Task: estimate the r2SCAN+rVV10 result for the reaction Si-O + HBr → Si-Br + H-O of one molecule with one Si-O bond in Si32P4O74 model of phosphosilicate glass with one phosphorus atom per eight silicon atoms (at one typical 1.61 Å bond of the attacked SiO4 unit, leaving O shared by 2 Si with a bond angle of 162°, transition-state values) (remark: the glass is a bond-switching model; the attacked bond doesn't fully break).
Answer: imaginary frequency ωi of the unstable mode in an otherwise rigid glass 241 cm^-1, distance of the departing oxygen atom from the attacked silicon atom 1.95 Å, distance of the molecule's bromine atom from the attacked silicon atom 2.45 Å, Br–H distance (Br from the molecule, H the transferred atom) 3.31 Å and internuclear distance r from the migrating H to the leaving-group O 0.98 Å

Task: estimate the PBEsol result for the Σ51 (117)[1-10] symmetric tilt grain boundary in fluorite NiSi2 (remark: not checked against measurements; a lower structure may exist; may depend on the cell's size).
Answer: interfacial energy of the grain boundary 1.018 J m-2

Q: What does ωB97M-V/SMD//B3LYP-D4 give for the first transition state in the aqueous cleavage of the Ge-Ge bond of Ge(GeH3)(OH)2-GeH3 (a cluster model of germanium) by HF (3 further explicit waters, etchant at 1 mol/L, associative path; at this point: Ge-F forms and 2 H transfers)?
A: The Ge-Ge WBO (bond to leaving group) is 0.94, the charge of the central Ge in Knizia's intrinsic atomic orbital scheme is 0.93 e, the partial charge on the leaving germanium from intrinsic atomic orbital analysis is 0.27 e and the Wiberg bond order of the Ge–F bond being formed is 0.11.

Q: What does r2SCAN give for ruthenium on the boron site in monoclinic Al7BN8 in #8 (alloy with ordered site occupancies)?
A: The closest ruthenium–nitrogen distance, charge state +3 is 1.88 Å, the Ru off-site displacement, q = +3 is 0.18 Å, the closest ruthenium–nitrogen distance, charge state +2 is 1.88 Å, the Ru off-site displacement, q = +2 is 0.23 Å, the closest ruthenium–nitrogen distance, charge state +1 is 1.96 Å and the Ru off-site displacement, q = +1 is 0.27 Å.

Q: What does HSE06 ΔSCF on r2SCAN+rVV10 geometries give for a Cl atom (in ClMoO2; bonded to Mo) of the adsorbed product of the step O-H* + MoO2Cl2 → O-MoO2Cl* + HCl on Si0.5Ge0.5(100), with OH on each dimer's Si and H on its Ge, on alternate sides of the row (coverage 0.82 per nm²) (remark: its lab check passed, but had no case like this; one random arrangement of the alloy; the product may have lower forms; less sure, as electrons probably drifted into a level that the hole pulls down)?
A: The BE(Cl 2p3/2) relative to E_vac of the surface prior to adsorption (single-line experimental calibration) is 204.44 eV.

Q: What does LDA on r2SCAN+rVV10 geometries give for a free-standing (0001) film of 10 cation layers cut from layered hexagonal (P63/mmc) ZnO (indexed with a = 3.4 Å, b = 3.4 Å, c = 4.4 Å, no adsorbates) (remark: not checked against measurements)?
A: The specific surface energy (mean of both faces) is 0.6 J m-2, the energy referenced to the bulk hexagonal wurtzite (P63mc) crystal is 205.4 meV per cation, the energy of the crystal that it was cut from relative to the bulk wurtzite (P63mc) phase is 123.7 meV per cation and the vacuum-level difference ΔE_vac between the two sides (absolute value) is 0.00 eV.

Task: estimate the rev-vdW-DF2 result for an antiparallel bilayer of GaS on H-MoTe2 in AbA CbbC stacking (bottom-up stacking notation, uppercase anions, strained into a commensurate 1×1 cell) (remark: not checked against measurements; sensitive to the choice of valence shells).
Answer: energy relative to AbA BaaB stacking 12.43 meV per unit cell and vertical separation between the closest atomic planes of neighboring layers 3.342 Å

Q: What does HSE06 give for Zn replacing one Ge atom in isolated 1L puckered GeSe (remark: a charge is only barely stable; such values missed their lab check)?
A: The acceptor level (-/0) above Ev is 1.85 eV, the acceptor level (-/0) below Ec is 0.05 eV and the vacuum-aligned ε(0/-1) is -3.26 eV.

Task: estimate the r2SCAN ΔSCF result for gallium on the hafnium site complexed with nitrogen on the oxygen site in monoclinic HZO in #7 (polar orthorhombic phase, Hf and Zr in alternate (001) planes, charge -2, on the O site with 2 Hf at 2.12 to 2.24 Å and 2 Zr at 2.15 to 2.26 Å, atom: N with 1 Ga at 1.95 Å, 2 Zr at 2.14 to 2.22 Å and 1 Hf at 2.19 Å, part of the defect) (remark: such values missed their lab check).
Answer: N 1s core-level binding energy shift relative to substitutional N on the O site in charge state -1 0.04 eV, initial-state term of ΔEB(N 1s) (reference: N on the O site, defect charge -1) 0.15 eV and final-state relaxation contribution to the N 1s BE shift (reference: N on the O sublattice at charge -1) -0.11 eV

Task: estimate the binary-encounter-Bethe (BEB) theory on Hartree-Fock orbitals with an ωB97M-V threshold result for gaseous Rh(C5Me5)(C2H4) (name: (ethylene)(pentamethylcyclopentadienyl)rhodium) (remark: not checked against measurements; Hartree-Fock's electronic state may differ from DFT's).
Answer: ⟨σ_ion v⟩ for Maxwellian electrons at kT_e = 2 eV 2e-15 m³/s, ⟨σ_ion v⟩ for Maxwellian electrons at kT_e = 3 eV 1e-14 m³/s, ⟨σ_ion v⟩ for Maxwellian electrons at kT_e = 5 eV 5.3e-14 m³/s and ⟨σ_ion v⟩ for Maxwellian electrons at kT_e = 10 eV 2.5e-13 m³/s

Q: What does r2SCAN give for an O atom (bonded to 4 In; 3.17 Å from the defect) at interstitial H (charge +1; as a hydroxyl; nearest metals In at 2.7 Å, In at 2.8 Å, Zn at 2.9 Å, In at 3.2 Å and In at 3.6 Å) in low-density a-InGaZnO4 (ρ = 4.75 g/cm³) (remark: such values missed their lab check; a learned potential made the glass; includes a lasting rearrangement of the glass)?
A: The ¹⁷O quadrupole coupling C_Q (eQV_zz/h) is 2.04 MHz and the η (EFG) is 0.76.

Task: estimate the transition-state theory on rev-vdW-DF2//r2SCAN+rVV10 result for the reaction Si-H* + SiH3Me → Si-SiH2Me* + H2 (SiH3Me = methylsilane) on (110) face of silicon in which every outermost atom carries one hydrogen atom (surface cell area 1.25 nm², p = 10 Pa) (remark: this method missed its lab check on sticking probabilities; a lower path may exist).
Answer: activation energy of the reaction from the adsorbed state, from the local Arrhenius slope at 250 °C 2.34 eV, log10[k(250 °C)/s⁻¹] for the adsorbed precursor state reacting -10.7, lg(k_rev/s⁻¹), T = 250 °C -12.4 and log10 of the reaction probability per impingement at T = 250 °C -24.2

Q: What does r2SCAN with HSE06 band edges give for carbon on the gallium site in gallium phosphide (Δμi = 0 for all elements, relative to the elemental phases) (remark: not checked against measurements)?
A: The formation energy for EF in the middle of the band gap is 4.96 eV and the favoured charge state with the Fermi energy at the middle of the band gap is 0.00 e.

Q: What does r2SCAN give for Cl substituting for Cu at the coincidence interface of Al-terminated θ-CuAl2(001) with O-terminated α-quartz SiO2(0001) (substituting for Cu 1.3 Å from the interface plane, one solute atom per 1.08 nm², matched at 3:5 surface cells, rotated by 15°, SiO2 strained by 3.5% and -0.4%) (remark: not checked against measurements; an idealized interface, with no sites tried inside the SiO2; the partner has distorted; a lower structure may exist; the solute relaxes over 1 Å off that site)?
A: The impurity segregation energy with respect to a substitutional lattice site in bulk CuAl2 (negative if bound) is -1.92 eV.

Task: estimate the r2SCAN+rVV10 result for NiCp2 adsorbed on bare NiSi(010), in the setting Pnma, whose b is the shortest axis (coverage 0.89 per nm², intact) (remark: partly dissociated, with a bond stretched by over 18%; the thin slab distorts; the surface is metastable, as it has a lower form).
Answer: shortest adsorbate–surface C–Si distance 1.94 Å, largest adsorption-induced change in Ni-C bond length 0.628 Å, maximum change in C–C bond length upon adsorption 0.148 Å and largest adsorption-induced change in C-H bond length 0.016 Å

Task: estimate the r2SCAN+rVV10 result for one Kr atom in hydrogen-free silicon oxycarbide glass with 9 atomic percent carbon (simulated as Si42C10O64) (diffusion bottleneck of a single cell, in an Si6C1O5 ring, centered 1.8 Å from the closest atom of the guest-free glass, closest contact d(Kr–O) = 2.51 Å) (remark: the glass is a bond-switching model).
Answer: hop length 8.2 Å, max. net displacement of a matrix atom in the diffusion jump 0.1 Å, energy barrier for that single jump from its higher-energy side at coarser settings 4.37 eV and Em of that single hop from its lower-energy site (coarser settings) 4.38 eV

Task: estimate the r2SCAN+rVV10 result for the band of the twist of CH2 bonded to two C (mixed with the rock of CH3 bonded to C; bend of CH bonded to two C and Ru; one mode per cell) at the reacting site after the step O-H* + Ru(EtCp)(dmpd) → O-Ru(EtCp)* + Hdmpd (dmpd = 2,4-dimethylpentadienyl) on hydroxylated α-cristobalite SiO2(101) (single silanols, 4.9 OH/nm²) (cell area 1.6 nm²) (remark: not checked against measurements; the product may have lower forms).
Answer: infrared intensity per cell for polarization perpendicular to the surface 1.0 km/mol

Q: What does r2SCAN+rVV10 give for a C atom (bonded to 2 O and C) of intact adsorbed acetic acid on a-Al2O3 functionalized with OH at 7.2 groups/nm² (θ = 0.90 nm⁻²) (remark: one small patch, and a learned potential made the glass; the surface is metastable, as it has a lower form)?
A: The C-O bond length (min) is 1.25 Å, the length of the longest carbon–oxygen bond is 1.29 Å, the bond distance R(C–C) is 1.49 Å and the vertical distance above the highest heavy atom of the adsorbate-free surface is 1.0 Å.

Q: What does ωB97M-V//PBE0-D3(BJ) give for the gas-phase reaction InH2(OEt) → InH3 + MeCHO (remark: not checked against measurements)?
A: The ΔH‡_298K for a single step is 104.2 kJ/mol, the Gibbs free energy of activation at 298 K and 1 bar (one step) is 107 kJ/mol, the Gibbs free energy of activation at 500 K and 1 bar (one step) is 109 kJ/mol and the Gibbs free energy of activation at 700 K and 1 bar (one step) is 110 kJ/mol.

Task: estimate the transition-state theory on r2SCAN+rVV10 result for the reaction HfI4 → HfI3* + I* at a full inhibitor layer of trimethoxy(propyl)silane (bound by Si(nPr)(OMe)3 → SiC5H13O2* + CH2O* + ½ H2; 2.0 per nm²), less one molecule per cell, on bare W(110) (1.48 nm² cell, gas at 10 Pa) (remark: not checked against measurements; the reference layer relaxed to a lower form; with estimated vibrations).
Answer: activation energy of the reaction from the adsorbed state, from the local Arrhenius slope at 250 °C 0.39 eV, log10 of the attempt frequency for reaction from the adsorbed state in s⁻¹ at 250 °C 13.1, log10[k(250 °C)/s⁻¹] for the adsorbed precursor state reacting 9.3, lg(k_rev/s⁻¹), T = 250 °C 12.2 and log10(r_fwd / s⁻¹) per site at 250 °C, reverse reaction neglected 3.9

Q: What does TASK give for an N vacancy close to the Si3N4/Al0.25Ga0.75N interface for the two polar orientations of Al0.25Ga0.75N (1.8 Å inside the a-Si3N4 layer, measured from interface 2 with the N-face (000-1) of Al0.25Ga0.75N, site bonded to 3 Si atoms) (remark: one site in one model; the same calculation in HSE06 missed its lab check)?
A: The ε(+2/+1) − E_VBM, Al0.25Ga0.75N is 1.68 eV and the ε(+1/-1) − E_VBM, Al0.25Ga0.75N is 2.28 eV.

Task: estimate the PBEsol + Boltzmann transport with a constant mean free path result for tetragonal LiGe in #141 (DFT-r2SCAN optimised crystal structure) (remark: the same calculation in r2SCAN missed its lab check).
Answer: low-field ordinary Hall constant at 295 K for a field applied along the a direction (positive if hole-like) 5.82 ×10⁻¹⁰ m³/C, initial slope dρ_H/dB of the ordinary Hall resistivity at 295 K for B ∥ c (negative if electron-like) 1.66 ×10⁻¹⁰ m³/C and ordinary Hall effect (OHE) coefficient averaged over orientations at 295 K (weak field, negative for electrons) 4.43 ×10⁻¹⁰ m³/C

Task: estimate the r2SCAN result for an O atom (bonded to 4 Zn at 1.90 to 2.05 Å) in amorphous InGaZnO_x (In/Ga/Zn molar ratio 1/1/4) (defect-free, melt-quenched sample 3) (remark: such values missed their lab check; a learned potential made the glass).
Answer: ¹⁷O quadrupole coupling C_Q (eQV_zz/h) 2.68 MHz and η (EFG) 0.88

Task: estimate the transition-state theory on HSE06-D3(BJ)//r2SCAN+rVV10 result for the reaction Sb (second layer) + Si (top layer) → Sb (top layer) + Si (second layer) (direct exchange between the top two layers; the two bonded atoms swap places directly, with no adatom or vacancy to help) on clean Si(001) 2×1 (2.36 nm² surface cell) (remark: not checked against measurements; a bare dimer is flat rather than buckled in some state; its electronic state is in doubt).
Answer: log10(k/s⁻¹) at 400 °C 5.8, log10(k/s⁻¹) at 600 °C 7.5, log10(k/s⁻¹) at 800 °C 8.6 and log10(k/s⁻¹) at 1000 °C 9.4

Q: What does r2SCAN+rVV10//rev-vdW-DF2 give for a CH3NC(CH3)NCH2 surface species on ScSi(010) with Sc and Si in the topmost layer (axis lengths c < a < b) (remark: the same calculation in rev-vdW-DF2 missed its lab check; the program warned about an electronic state)?
A: The adsorbate binding energy (negative = attractive) is -3.52 eV and the formation energy E_f with respect to gaseous CH4, NH3 and H2 is 3.40 eV.

Q: What does HSE06+rVV10 on r2SCAN+rVV10 geometries give for one Nb atom on free-standing pristine monolayer InSe (remark: the same calculation in r2SCAN+rVV10 missed its lab check; a lower state that displaces an atom of the sheet isn't counted)?
A: The E_sheet + E_free atom − E_sheet+atom at the most stable site is 3.70 eV.

Q: What does r2SCAN+rVV10 give for AlN (wurtzite), Zn content 4.17% and Si content 4.17% of cation sites (zero pressure, one Al44Zn2Si2N48 SQS)?
A: The ε⊥^S (static, E ⊥ c) is 7.91 and the ε33^S (static) is 9.29.

Task: estimate the PBE0-D3(BJ)//ωB97X-D3(BJ) result for the gas-phase dissociation IrCp(CO)(SMe2) → IrCp(CO) + Me2S (remark: not checked against measurements; a ground state's spin is unsure).
Answer: D_0 2.21 eV

Task: estimate the rev-vdW-DF2 result for the reaction Mo(NH2)F5* → Mo(HF)(NH)F4* on Mo/N-terminated β-Mo2N(001) (remark: this method puts whole depositions too far uphill; a bond is so stretched that an adsorbate may be little more than its pieces).
Answer: ΔE_rxn (species adsorbed separately) 1.09 eV

Task: estimate the a mean-field microkinetic model on RPBE//rev-vdW-DF2 (worse than guessing on published processes) result for thermal ALD of IrAl on Al/Ir-terminated IrAl(110) from Ir(acac)(CO)2, then AlH3(N(CH3)3) (doses: 10 Pa for 2 s then 100 Pa for 10 s, with 5 s purges, acac: acetylacetonate) (remark: this model missed its lab check; growth from the precursor alone may be false; the model has no sink for the precursor's carbon, so any that stays limits growth; the cycles deposit an excess of the co-reactant's metal, with solid C favoured; the co-reactant alone keeps depositing its own metal).
Answer: net per-cycle Al growth at 300 °C 250000 atoms/nm² and net per-cycle Ir growth at 300 °C 0.14 atoms/nm²

Q: What does PBE0-D3(BJ)/SMD//B3LYP-D4 give for the aqueous cleavage of the Si-N bond of Si(SiH3)(NH2)2-NHSiH3 (a cluster model of silicon-rich nitride) by acid hydrolysis with H3O⁺ (explicit solvation by 3 further H2O, 1 mol dm⁻³ etchant, by an associative mechanism) (remark: this method missed its lab check; probably overstates the barrier, as another protonated group would leave first; ωB97M-V's Si-N barriers are far below those from measured etch rates)?
A: The activation free energy at 25 °C (largest rise from the reactants or any earlier minimum, on or off the pathway) is 56.4 kJ/mol and the log10(k_Eyring/s⁻¹) per bond at 25 °C with 1 mol/L etchant is 2.9.

Task: estimate the transition-state theory on r2SCAN+rVV10 (no better than guessing on published processes) result for the initial uptake of dicarbonyl(cyclopentadienyl)(ethyl)ruthenium after the inhibitor aniline (100 Pa; a layer with a one-molecule gap in each cell wherever it stays) on bare Ru(0001) vs. methylated a-SiO2 as a SiOCH model (2.8 nm⁻² Si-CH3, 1.4 nm⁻² OH) (precursor partial pressure 10 Pa) (remark: this method missed its lab check on sticking probabilities; first steps on ideal surfaces, not a film's selectivity; one patch of a glass that a learned potential made; the slab may have a lower form; this approach missed its lab check on selectivity; uptake on Ru(0001) may be too high; uptake on SiOCH is rough).
Answer: lg of the substrate-to-substrate uptake rate ratio, Ru(0001) divided by SiOCH, T = 150 °C 15.0, lg of the substrate-to-substrate uptake rate ratio, Ru(0001) divided by SiOCH, T = 250 °C 12.3 and lg of the substrate-to-substrate uptake rate ratio, Ru(0001) divided by SiOCH, T = 350 °C 10.4